CsLuSeS [No. 10], 1 + 1 superlattice
functional: r2SCAN
average distance from S to its 3 nearest neighbors: 2.750 Å
average distance from Se to its 3 nearest neighbors: 2.819 Å